* Nb (niobium) (Fddd): TPSS (remark: doubtful: it includes the strain energy of another functional's geometry) ΔE vs. BCC 156.4 meV atom⁻¹